DFT results

When Pd4Ge4Se3S [P1] is calculated with SCAN0 (remark: doubtful: it includes the strain energy of another functional's geometry), the mixing enthalpy with respect to Pca21 PdGeS and Pca21 PdGeSe is 6.874 meV/atom.
When Pd4Ge4SeS3 [P1] is calculated with DFT (LDA) (remark: doubtful: it includes the strain energy of another functional's geometry), the mixing enthalpy with respect to Pca21 PdGeS and Pca21 PdGeSe is 9.441 meV/atom.